DFT results

| Crystal | Space group | Theory | Cell volume per atom [Å³ per atom] |
|---|---|---|---|
| cementite-type Co3C | - | PET-OMat-S (machine-learned potential) | 9.1 |
| trigonal Sn3CGe2 | P3m1 | r2SCAN+SOC | 24.4 |